DFT-HSE06 predicts that Se replacing O (SeO) in ZnO (charge +1, spin 1/2, about C1 symmetry, nucleus: Se with 4 Zn at 2.38 to 2.49 Å, part of the defect and with the most spin) (remark: the isotropic part lacks core polarization; in a test radical the isotropic part was over 25% off the all-electron value) has an A_iso(⁷⁷Se) of -55.7 MHz and an anisotropic ⁷⁷Se hyperfine coupling constant b (A∥ = a + 2b) of 300 MHz.

PBEsol on HSE06 geometries predicts that Se on O's site in InGaZnO4 (P2/m) (Ga and Zn ordered in rows, charge +3, spin 1/2, on the O site with 1 Ga and 3 In at a mean 2.15 Å, about C1 symmetry, nucleus: Se with 1 O at 1.84 Å, 2 In at 2.50 to 2.89 Å and 1 Ga at 2.63 Å, part of the defect and with the most spin) (remark: this charge is never the stable one; the isotropic part lacks core polarization; in a test radical the isotropic part was over 25% off the all-electron value) has an A_iso(⁷⁷Se) of 696 MHz and an anisotropic ⁷⁷Se hyperfine coupling constant b (A∥ = a + 2b) of 225 MHz.

PBEsol on HSE06 geometries predicts that a pair made of a monovacancy and substitutional Se (VSi–SeSi) in Si (charge 0, spin 1, about C3v symmetry, nucleus: Se with 3 Si at 2.43 Å, part of the defect, 3.71 Å from the atom with the most spin) (remark: the ground state is unsure; the isotropic part lacks core polarization; in a test radical the isotropic part was over 25% off the all-electron value) has an A_iso(⁷⁷Se) of -21.8 MHz and an anisotropic ⁷⁷Se hyperfine coupling constant b (A∥ = a + 2b) of -0.20 MHz.